Simulation summary

| crystal | space group | case | method | remark | result |
|---|---|---|---|---|---|
| Sn3HfSSe7 | Cm | +0.5% strain applied along the [010] axis | GW (G0W0 from r2SCAN) | - | computed band gap 0.62 eV |
| Heusler ZrCo2Sn | - | - | GGA-PBEsol | doubtful | spin polarisation near the Fermi level 42.51 % |
| thiocarbamide | Pmc21 | - | rVV10 | doubtful | hole mass (harmonic mean over directions) 1.436 m_e |
| MgPd2Ag | Fm-3m | - | optB88-vdW | - | bulk modulus 111 GPa |